When a complex of a Zr atom occupying a Hf lattice site and an Y atom occupying a Hf lattice site in polar orthorhombic HfO<sub>2</sub> (Pca2<sub>1</sub>, No. 29) (charge +1, spin 1, about C1 symmetry, nucleus: O with 2 Hf at 2.10 to 2.14 Å, 1 O at 2.31 Å and 1 Y at 2.37 Å, 4.39 Å from the atom with the most spin) is calculated with PBEsol on HSE06 geometries (remark: the electron may be partly the host's own), the ¹⁷O isotropic hyperfine coupling constant is -14.4 MHz, the axial component of the ¹⁷O hyperfine tensor, (A∥ − A<sub>iso</sub>)/2 is -33.2 MHz, the quadrupolar coupling constant χ of oxygen-17 is -6.50 MHz and the spin density integrated over the atom's Voronoi cell is 0.436 electrons.
We ran HSE06 on a complex of a Hf atom occupying an Al lattice site and a F atom occupying an O lattice site in alpha-Al<sub>2</sub>O<sub>3</sub> (R-3c, No. 167) (charge -1, spin 1/2, about C1 symmetry, nucleus: O with 3 Al at 1.82 to 1.99 Å and 1 Hf at 2.12 Å, 2.12 Å from the atom with the most spin) and found that its ¹⁷O isotropic hyperfine coupling constant is -11.3 MHz, its axial component of the ¹⁷O hyperfine tensor, (A∥ − A<sub>iso</sub>)/2 is -6.61 MHz, its quadrupolar coupling constant χ of oxygen-17 is 2.80 MHz, its η is 0.45, its spin density integrated over the atom's Voronoi cell is 0.054 electrons and its site-projected net spin of s character (PAW sphere) is 0.001 electrons.
We ran r2SCAN on HSE06 geometries on a Mn atom occupying a Zr lattice site in monoclinic ZrO<sub>2</sub> (charge +1, spin 2, about C1 symmetry, nucleus: O with 1 Mn at 2.05 Å and 2 Zr at 2.36 to 2.37 Å, 2.05 Å from the atom with the most spin) (remark: in a test radical the isotropic part was over 25% off the all-electron value) and found that its ¹⁷O isotropic hyperfine coupling constant is -23.9 MHz and its axial component of the ¹⁷O hyperfine tensor, (A∥ − A<sub>iso</sub>)/2 is -28.9 MHz.